An In atom (bonded to 6 O; 3.16 Å from the defect) at interstitial H (charge -1; as a hydroxyl; nearest metals In at 2.5 Å, In at 2.7 Å, In at 2.8 Å, In at 3.2 Å and In at 3.3 Å) in amorphous In-Ga-Zn oxide (In:Ga:Zn = 4:1:1) was studied in r2SCAN meta-GGA (remark: not checked against measurements; a learned potential made the glass; metals trap two of the electrons, and in HSE06 such forms are almost never as stable as charge +1; includes a lasting rearrangement of the glass; without the cell's charged background, about 0.2 eV higher per unit of positive charge; with the core hole its sign may differ), where its In 1s BE shift (initial state only) vs. mean In BE of the defect-free film equals -0.46 eV and its initial-state In 1s core-level shift (CLS) from the same atom's binding energy in the pristine structure equals 0.10 eV.
An In atom (bonded to 5 O; 3.95 Å from the defect) at an O vacancy holding one H (charge +1; as H on metal; the missing O was bonded to 1 In and 2 Ga; nearest metals Ga at 1.8 Å, In at 2.2 Å, Ga at 2.5 Å, Ga at 3.4 Å and Ga at 3.8 Å) in amorphous multicomponent oxide with In, Ga and Zn cations in a mole ratio of 2:3:1 was studied in r2SCAN meta-GGA (remark: not checked against measurements; a learned potential made the glass; without the cell's charged background, about 0.2 eV higher per unit of positive charge; with the core hole its sign may differ), where its In 1s BE shift (initial state only) vs. mean In BE of the defect-free film equals -0.11 eV and its initial-state In 1s core-level shift (CLS) from the same atom's binding energy in the pristine structure equals -0.10 eV.
An In atom (bonded to 6 O; 3.69 Å from the defect) at an O vacancy (charge +2; the missing O was bonded to 3 In and 1 Ga; nearest metals In at 2.0 Å, In at 2.2 Å, Ga at 2.4 Å, In at 2.8 Å and Zn at 3.6 Å) in low-density non-crystalline InGaZnO₄ (mass density 4.75 g/cm³) was studied in r2SCAN meta-GGA (remark: not checked against measurements; a learned potential made the glass; includes a lasting rearrangement of the glass; without the cell's charged background, about 0.2 eV higher per unit of positive charge; with the core hole its sign may differ), where its In 1s BE shift (initial state only) vs. mean In BE of the defect-free film equals 0.41 eV and its initial-state In 1s core-level shift (CLS) from the same atom's binding energy in the pristine structure equals 0.03 eV.
Within r2SCAN meta-GGA, an In atom (bonded to 6 O; 3.83 Å from the defect) at an O vacancy with one H 3.4 Å away (charge -1; as H on metal; the missing O was bonded to 1 In, 1 Ga and 2 Zn; the metals nearest to the vacant site are In at 1.4 Å, In at 2.1 Å, In at 2.1 Å, Zn at 3.0 Å and Ga at 3.4 Å) in amorphous multicomponent oxide with In, Ga and Zn cations in a mole ratio of 4:2:3 (remark: not checked against measurements; a learned potential made the glass; metals trap two of the electrons, and in HSE06 such forms are almost never as stable as charge +1; without the cell's charged background, about 0.2 eV higher per unit of positive charge; with the core hole its sign may differ) is found to have an In 1s BE shift (initial state only) vs. mean In BE of the defect-free film of -0.18 eV and an initial-state In 1s core-level shift (CLS) from the same atom's binding energy in the pristine structure of -0.04 eV.